Formula & Case & Functional & Remark & Result \\
\hline
the reaction Rh(PF3)* → Rh* + PF3* on Rh(100) & - & harmonic transition-state theory on RPBE//rev-vdW-DF2 & a ligand is bound by another atom than usual; the saddle is mainly another motion than the bond's breaking & log10 of the forward rate coefficient in s⁻¹ at 200 °C 11.9; log10 of the forward rate coefficient in s⁻¹ at 300 °C 12.0; log10 of the forward rate coefficient in s⁻¹ at 400 °C 12.0 \\
the reaction Ru(chd)(CO)3* + O* → Ru(CO)3* + cyclo[CH(O)CH2CH2CHCHCH]* on Ru(10-15) & chd: 1,3-cyclohexadiene & harmonic transition-state theory on RPBE//rev-vdW-DF2 & the barrier may be far too high, as the path may not begin at the reactant's lowest pose; only an estimate, as no saddle converged & lg(k$_f$/s⁻¹) at 200 °C, site-normalised, unit coverages -19.9; lg(k$_f$/s⁻¹) at 300 °C, site-normalised, unit coverages -13.9; lg(k$_f$/s⁻¹) at 400 °C, site-normalised, unit coverages -9.6 \\